* Os2Rb2O9 (C2/m, No. 12): DFT-HSE06 calculated band gap 2.5 eV
* ThHfO4 (C2/c): DFT-HSE06 calculated band gap 6.4 eV
* AlInSr2O5 (Ima2, No. 46): DFT-HSE06 calculated band gap 3.4 eV
* Ti8LaCa6LiO24 (Pm, No. 6): DFT-HSE06 calculated band gap 4.0 eV
* Ga16Cd15GeO16N16 (P1, No. 1): DFT-HSE06 calculated band gap 1.2 eV
* ordered Cd0.5Zn0.5Te (I-42d, No. 122): DD-r²SCANH with spin-orbit coupling calculated band gap 1.8 eV
* LiBC (P-6m2, No. 187): DFT-HSE06 calculated band gap 0.0 eV
* Zr2RbSeS3 (Cmcm, No. 63): r²SCAN+rVV10 calculated band gap 0.0 eV
* In5Ga2AlAs8 (I-4m2): DFT-HSE06 calculated band gap 0.7 eV
* Mo3Li2Se4 (P1, No. 1): DFT-HSE06 calculated band gap 2.0 eV
* BaLa2SnOS (P4/nmm): DFT-PBEsol calculated band gap 0.0 eV
* La4Al3O10 (I4/mmm): DFT-r2SCAN calculated band gap 0.0 eV